Formula & Space group & Case & Method & E_form [eV] \\
\hline
La2Cu3Si & P6_3/mmc & neutral vacant Cu site, 36-atom supercell, elemental reference states & DFT-PBEsol & 0.8 \\